Calculated properties

| compound | system | theory | remark | log10 of the rate constant in s⁻¹ for reaction from the adsorbed state at 25 °C | log10 of the rate constant in s⁻¹ for reaction from the adsorbed state at 250 °C | log10 of the rate constant in s⁻¹ for reaction from the adsorbed state at 600 °C |
|---|---|---|---|---|---|---|
| β-Si3N4(10-10) (NH2: 4.5 nm⁻², NH: 4.5 nm⁻²) | etch step (*N)3SiF + HCl(g) → (*N)2SiClF + *NH (HCl breaking the Si-N back bond), 1.32 nm² supercell | transition-state theory on rev-vdW-DF2//r2SCAN+rVV10 | r2SCAN+rVV10 missed its lab check on barriers; a higher saddle may lie on the way; a proton is already shared or passed in the adsorbed state | -21.9 | -7.1 | 0.8 |
| α-SiO2 (cristobalite) (101) with 4.9 surface Si-CH3 moieties per nm² | etch step (*O)3Si(CH3) + HF(g) + HF(g) → (*O)3SiF + CH4(g) + HF(g) (HF replacing CH3, with a second HF as the proton's relay), 1.63 nm² supercell | transition-state theory on HSE06-D3(BJ)//r2SCAN+rVV10 with a CCSD(T) cluster correction | r2SCAN+rVV10 missed its lab check on barriers | -30.1 | -12.3 | -2.9 |